Calculated properties

- wurtzite beryllia (space group P6_3mc, hexagonal), vacancy–F complex (V_O–F_O), global-minimum configuration found for each charge state: HSE06 (remark: its two charges lie on unlike sites or axes; a charge isn't stable at this strain; not checked against measurements) (0/-1) charge transition level above the VBM at -2% biaxial strain in the (001) plane 7.005 eV
- hydroxylated monoclinic HfO2(-111), with 2.3 terminal OH and 2.3 bridging OH per nm², band of the bend of OH bonded to two Hf (the lower in wavenumber of 2 such; 2 modes per cell) at the reacting site before the step O-H* + SiH3(NSi2H6) → O-SiH3* + disilazane, 1.3 nm² cell: rev-vdW-DF2 (remark: such values missed their lab check in r2SCAN+rVV10) mean harmonic wavenumber weighted by IR intensity 939 1/cm
- β-gallium(III) oxide, Se-on-O substitution (Se_O), 3-fold Ga-coordinated O site, mean distance 1.91 Å, total magnetic moment 1 μB for q = +1 and 0 μB for q = 0: HSE06 (remark: one charge is never the lowest (negative U); such energies were too low in their lab check) photon energy of vertical emission on electron capture at charge +1, if radiative 1.64 eV, vertical defect-to-conduction-band transition energy, initial charge 0 3.70 eV
- clean (10-10) surface of wurtzite ZnO, surface O atom (bonded to 2 Zn, and to Si of the adsorbate; level with the adsorbate-free surface's top heavy atom) beside reacted Si2H6 (split into H4Si2 (on O and Zn) and 2 × H (on Zn)), 0.75 nm⁻² coverage: r2SCAN+rVV10 (remark: other products may be lower) shortest O-Zn bond distance 2.02 Å, d_max(O–Zn) 2.04 Å, O–Si bond length to the adsorbate 1.66 Å
- reaction NiCp(NO)* → Ni(Cp)* + NO* on Si-terminated NiSi2(111) precovered with 15.6 Ni per nm², surface cell area 1.15 nm²: RPBE//rev-vdW-DF2 (remark: it binds differently on the clean surface) ΔE_a,app (covered − clean), with gas-phase reference states -0.31 eV
- Ru2Al3 (space group I4/mmm), Ir migration by the vacancy mechanism, on Al's site, paired with a vacancy of Al: PBEsol on r2SCAN geometries (remark: the same calculation in r2SCAN missed its lab check; an upper bound) diffusion activation energy at constant vacancy concentration 0.58 eV
- the reaction Al(CH3)2Cl* → Al(CH3)Cl* + CH3* on Al-terminated θ-CuAl2(001) precovered with 1.1 iPr-amd per nm², 1.83 nm² cell, iPr-amd: N,N'-diisopropylacetamidinate: optB88-vdW//rev-vdW-DF2 (remark: the same calculation in rev-vdW-DF2 missed its lab check on clean surfaces' barriers) E_a from the adsorbed reactant 0.54 eV, E_TS relative to the gas-phase reactant -0.95 eV
- HfO2 in the antipolar Pbca structure, dual-substituted on the cation sublattice with 9.38% Ga and 9.38% V, fully relaxed, single Hf26Ga3V3O64 SQS: r²SCAN (remark: not checked against measurements) energy relative to the polar orthorhombic Pca2_1 phase 42.1 meV per formula unit
- gaseous SF4Br, name: bromotetrafluorosulfur: binary-encounter-Bethe (BEB) theory on Hartree-Fock orbitals with an ωB97M-V threshold (remark: not checked against measurements; a species has a lower, rearranged form) Maxwell-averaged electron ionisation rate coefficient ⟨σv⟩ at T_e = 2 eV 6.7e-17 m³/s, Maxwell-averaged electron ionisation rate coefficient ⟨σv⟩ at T_e = 3 eV 7.5e-16 m³/s, Maxwell-averaged electron ionisation rate coefficient ⟨σv⟩ at T_e = 5 eV 6.6e-15 m³/s, Maxwell-averaged electron ionisation rate coefficient ⟨σv⟩ at T_e = 10 eV 4.5e-14 m³/s
- α-cristobalite SiO2(101) with 4.9 Q³ silanols/nm², surface O atom (bonded to H and Si, and to Zr of the adsorbate; level with the adsorbate-free surface's top heavy atom) beside the adsorbed product of the step O-Zr(NEtMe)3* + O3 → O-Zr(NEtMe)2(NMeCHMe-OOOH)* (earlier: Zr(NEtMe)4 binds at O-H and loses NEtMe as HNEtMe), 0.61 nm⁻² coverage: r2SCAN+rVV10 (remark: the product may have lower forms) bond length d(O-H) 0.97 Å, bond length d(O-Si) 1.65 Å, O–Zr bond length to the adsorbate 2.52 Å
- zinc-blende GaP (space group F-43m), Si on Ga's site next to a vacancy of Ga, charge -2, Cs symmetry, local vibrational mode: the 3rd highest of 4: r²SCAN fraction of the mode's kinetic energy localized on the defect's Si atom 0.52, greater of the fractional contributions to the mode kinetic energy from the 2 P neighbours 2.31 Å away from the Si of the defect 0.19, mode KE fraction on one P at 2.31 Å from defect Si (lower of 2 values) 0.18, kinetic energy fraction of the mode localized on a P neighbor at 2.23 Å from the defect Si 0.03, vibration angle of the defect's Si atom from a ⟨110⟩ direction 1 deg
- amorphous In-Zn-O with In:Zn = 1:1, Zn atom (bonded to 4 O at 1.93 to 2.08 Å), sample 7, generated by quenching, no defect introduced: r²SCAN (remark: such values missed their lab check; a learned potential made the glass) electric quadrupole interaction constant C_Q(⁶⁷Zn) 21.6 MHz, EFG tensor asymmetry 0.42
- amorphous In-Zn-O with In:Zn = 5:1, 12 O atoms (those within 4 Å of the defect) at an O vacancy holding one H (charge +1; as H on metal; the missing O was bonded to 3 In and 1 Zn; nearest metals In at 1.8 Å, In at 2.0 Å, Zn at 2.2 Å, In at 2.4 Å and In at 3.4 Å): r²SCAN (remark: not checked against measurements; a learned potential made the glass; includes a lasting rearrangement of the glass; without the cell's charged background, about 0.2 eV higher per unit of positive charge) initial-state ⟨E_B(defect) − E_B(no defect)⟩ for the O 1s level of the same atoms 0.10 eV
- polar orthorhombic (Pca21) Hf0.5Zr0.5O2 with Ca on 3.12% of the cation sites and W on 3.12% of the cation sites, stress-free, one quasi-random Hf15Zr15CaWO64 cell: LDA mean strain-clamped static permittivity, electronic plus ionic 23.3, ε_11^S (static, a = long axis) 20.7, clamped static relative permittivity along b 25.5, static dielectric constant parallel to the polarization axis c at constant strain 23.8
- low-density non-crystalline InGaZnO4 (mass density 5.24 g/cm³), O atom (neighbours Ga at 1.82 Å (which has 4 O), Ga at 1.85 Å (4 O), Zn at 1.94 Å (4 O)), pristine structure from quench run 7, 1 eV line broadening, absolute energy scale set by the measured peak of ZnO: LAK with a full core hole on r2SCAN geometries (remark: such values missed their lab check; a learned potential made the glass) leading-edge position of the O K-edge XAS at σ_abs = 0.25 Mb 532.65 eV, normalized first moment of the O K-edge XAS spectrum over 528–548 eV 538.59 eV, position of the 1st of 2 absorption peaks at the O K edge 535.9 eV, photon energy of O K-edge absorption peak 2 of 2 538.1 eV
- attack of HF2⁻ on Si(OH)3-CH2Si(OH)3 (a cluster representing SiC or SiCO) with Si–C cleavage in water, 1 M etchant, 3 more waters treated explicitly, associative channel: LC-ωPBE-D3(BJ)/SMD//B3LYP-D4 (remark: this method missed its lab check) Δ‡G at 25 °C (greatest increase from the reactants or any preceding local minimum) 157.0 kJ/mol, log10 of the pseudo-first-order Eyring rate constant per bond in s⁻¹ at 25 °C and 1 mol/L etchant -14.7